First-principles data

According to HSE06, a nitrogen atom occupying an oxygen lattice site (NO) in hafnium zirconate (HfZrO4) (Pc, #7) (on the O site with 1 Hf + 2 Zr neighbours at a mean 2.11 Å, net spin 0 μB at charge +3 and 1 μB at charge +2, in a metastable form at charge +2) (remark: it has rearranged away from the named sites; a lower electronic state was found; the carrier changes its orbital on the way; one vibration describes it poorly; from an extrapolated curve; such barriers missed their lab check, and real ones can be far lower) has a classical activation energy for electron capture at charge +3, from the CC diagram of 0.00 eV.
According to r2SCAN+rVV10, the reaction N2H4(g) → NH2* + NH2* (dissociative adsorption; NH2 goes to the Ga atom and NH2 to the N atom) at two bonded surface atoms (bare Ga and bare N) on GaN(10-10) clean surface (1.32 nm² cell) has a product-state bond length of the newly formed N–Ga bond of 1.85 Å and a new N-N bond length in the product of 1.48 Å.
According to optB88-vdW//rev-vdW-DF2, HCOOH(ads) on N(CH3)2-precovered Mo(110) with a N(CH3)2 areal density of 4.5 × 10^14 cm⁻² (1.12 nm² cell) (remark: the same calculation in rev-vdW-DF2 missed its lab check on clean surfaces; the layer rearranges into a higher form than its reference, and a lower one may exist) has an Ead (negative = bound) of -1.07 eV and a shift in adsorption energy vs. the clean surface (positive if weaker) of 0.65 eV.
At the optB88-vdW//rev-vdW-DF2 level, the reaction CH3OH* → CH3* + OH* on Rh(111) precovered with 1.3 hfac per nm² (1.57 nm² cell, hfac: hexafluoroacetylacetonate) (remark: the same calculation in rev-vdW-DF2 missed its lab check on clean surfaces' barriers; the barrier may be too high, as the path starts above the reactants' lowest state; the clean surface's cell may differ in width) shows an ETS(covered) − ETS(clean), both relative to the gas phase of -0.20 eV.
According to HSE06, Ti on Al's site in Ga7AlAs8 (F-43m) (an ordered alloy) (remark: spin-orbit coupling matters here, and is left out; less sure for a partly filled d or f shell; this method missed its lab check) has a transition level ε(1+/0) measured from the VBM of 0.34 eV, a transition level ε(1+/0) measured down from the CBM of 1.15 eV, a transition level ε(0/1−) measured from the VBM of 1.25 eV and a transition level ε(0/1−) measured down from the CBM of 0.23 eV.
At the r2SCAN level, the potassium interstitial (K_i) in lead zirconate titanate 50/50 (Pb2ZrTiO6) (R3m, #160) (remark: this charge state isn't settled) shows a nearest-neighbor K-O distance (charge state +1) of 2.37 Å, a nearest-neighbor K-O distance (charge state 0) of 2.36 Å and a nearest-neighbor K-O distance (charge state -1) of 2.47 Å.
According to r2SCAN, a Zn atom (bonded to 5 O; to 4 O without the defect; 2.87 Å from the defect) at interstitial H (charge -1; as a hydroxyl; nearest metals Ga at 2.5 Å, Zn at 2.7 Å, Ga at 2.8 Å, Zn at 2.9 Å and In at 2.9 Å) in In-Ga-Zn oxide (amorphous, 1:3:6 metal atomic ratio) (remark: not checked against measurements; a learned potential made the glass; metals trap two of the electrons, and in HSE06 such forms are almost never as stable as charge +1; includes a lasting rearrangement of the glass; without the cell's charged background, about 0.2 eV higher per unit of positive charge; with the core hole its sign may differ) has a Zn 1s binding energy shift without final-state effects, relative to the Zn average in the defect-free film of -0.36 eV and a defect-induced initial-state shift in the Zn 1s binding energy of the same atom of -0.13 eV.
According to harmonic transition-state theory on rev-vdW-DF2, the step AlH(CH3)2I* → AlH(CH3)I* + CH3* on the θ phase of CuAl2, (101) facet, Al/Cu-terminated (remark: this method missed its lab check on barriers; the surface itself rearranges; the barrier may be far too high, as the path may not begin at the reactant's lowest pose) has a log10 of the site-normalized backward rate constant in s⁻¹ at unit coverages, 300 °C of 4.9.
According to r2SCAN, a Ga atom (bonded to 4 O; 3.42 Å from the defect) at an O vacancy with one H 2.7 Å away (charge -1; as H on metal; the missing O was bonded to 1 In and 3 Zn; the metals nearest to the vacant site are In at 1.4 Å, Zn at 2.2 Å, Zn at 2.4 Å, Zn at 3.0 Å and In at 3.2 Å) in amorphous InGaZnO4 (remark: not checked against measurements; a learned potential made the glass; metals trap two of the electrons, and in HSE06 such forms are almost never as stable as charge +1; includes a lasting rearrangement of the glass; without the cell's charged background, about 0.2 eV higher per unit of positive charge; with the core hole its sign may differ) has a Ga 1s binding energy shift without final-state effects, relative to the Ga average in the defect-free film of -0.09 eV and a defect-induced initial-state shift in the Ga 1s binding energy of the same atom of 0.14 eV.
According to r2SCAN, a magnesium atom occupying a silicon lattice site paired with the fluorine interstitial (Mg_Si–F_i) in 4H-carborundum (4H polytype, charge -1, C1 but nearly Cs symmetry, local vibrational mode: the highest of 6 found about its light atoms, mainly a stretch of C-F) (remark: the structure changed as it relaxed; further local modes may be missing) has a KE(defect F)/KE(mode) of 0.50, a kinetic energy distribution (KED) fraction for one carbon atom 1.43 Å from the defect's fluorine of 0.41, a KE(defect Mg)/KE(mode) of 0.02 and an angle of the mode eigenvector to the crystallographic c axis at the defect's fluorine atom of 5 °.
According to optB86b-vdW on r2SCAN geometries, Sc migration by the vacancy mechanism in IrAl (Pm-3m) (on Al's site, paired with a vacancy of Al) (remark: the same calculation in r2SCAN missed its lab check) has a Q at fixed vacancy concentration of 2.99 eV.
At the rev-vdW-DF2 level, a single Sc-for-Ta substitution 4.0 Å under the terminating Al plane of Al3Ta(110) shows a height h of Sc above the top atoms of the bare surface of -3.93 Å, a Sc displacement from the ideal lattice site of 0.04 Å, a Sc–Al NN distance of 2.74 Å, a q_Bader(Sc) of 1.07 e and a maximum displacement of the host atoms of 0.12 Å.